First-principles data

Crystal  Case  Theory  Remark  Result
a-Al2O3 functionalized with OH at 7.2 groups/nm²  surface O atom (bonded to H and 2 Al; donating an H bond to O; 2.5 Å below the adsorbate-free surface's top heavy atom) beside intact adsorbed SiH2Cl2, surface coverage 0.90 nm⁻²  r2SCAN ΔSCF on r2SCAN+rVV10 geometries  its lab check passed, but had no case like this; one small patch, and a learned potential made the glass; the surface is metastable, as it has a lower form; a bond of the surface opens  O 1s core ionization energy (relative to the vacuum level of the surface with no adsorbate, calibrated using one experimental peak) 537.97 eV; O 1s CLS relative to the substrate component 1.94 eV; O 1s core-level shift excluding final-state screening, relative to the same line of the substrate 1.42 eV; final-state component of the O 1s CLS (referenced to the substrate line) 0.52 eV
bare monoclinic HfO2(-111)  surface O atom (bonded to 2 Hf, and to Si of the adsorbate; level with the adsorbate-free surface's top heavy atom) beside the adsorbed product of the step SiMe3Cl → SiMe3* + Cl*, coverage 0.76 per nm²  HSE06 ΔSCF on r2SCAN+rVV10 geometries  its lab check passed, but had no case like this; the product may have lower forms  O 1s core ionization energy (relative to the vacuum level of the surface with no adsorbate, calibrated using one experimental peak) 536.04 eV; O 1s CLS relative to the substrate component 0.56 eV
hydroxylated α-cristobalite SiO2(101) (single silanols, 4.9 OH/nm²)  surface O atom (bonded to H and Si, and to Hf of the adsorbate; level with the adsorbate-free surface's top heavy atom) beside the adsorbed product of the step O-HfCl3* + HCOOH → O-HfCl2(O2CH)* + HCl (earlier: HfCl4 binds at O-H and loses Cl as HCl), surface coverage 0.61 nm⁻²  r2SCAN ΔSCF on r2SCAN+rVV10 geometries  its lab check passed, but had no case like this; the product may have lower forms  O 1s core ionization energy (relative to the vacuum level of the surface with no adsorbate, calibrated using one experimental peak) 539.58 eV; O 1s CLS relative to the substrate component 1.61 eV; O 1s core-level shift excluding final-state screening, relative to the same line of the substrate 1.43 eV; final-state component of the O 1s CLS (referenced to the substrate line) 0.18 eV
clean MgO(100) surface  surface O atom (bonded to 4 Mg, and to B of the adsorbate; 0.5 Å above the adsorbate-free surface's top heavy atom) beside intact adsorbed BCl3, surface coverage 0.71 nm⁻²  HSE06 ΔSCF on r2SCAN+rVV10 geometries  its lab check passed, but had no case like this; a bond of the surface opens  O 1s core ionization energy (relative to the vacuum level of the surface with no adsorbate, calibrated using one experimental peak) 535.75 eV; O 1s CLS relative to the substrate component 2.06 eV